DFT results

- V_O near the a-HfO2/a-Al2O3 interface, depth in a-HfO2 = 0.9 Å, relative to interface 1: HSE (remark: one site in one model; a metastable level; the defect moves or rebonds away from this site; a nearby site is lower; a lower state of another sort isn't counted; a lower structure may be missing; this method missed its lab check) +2/+1 CTL referenced to the VBM of amorphous HfO2 4.93 eV
- S-decorated O vacancy near the interface of amorphous HfO2 on amorphous SiO2, depth in a-HfO2 = 0.3 Å, relative to interface 1: TASK (remark: one site in one model; one charge is only metastable; the glass itself may hold the carrier; includes a wider rearrangement of the stack; an unsure charge correction; the same calculation in HSE06 missed its lab check) +4/+3 CTL referenced to the VBM of amorphous HfO2 -0.14 eV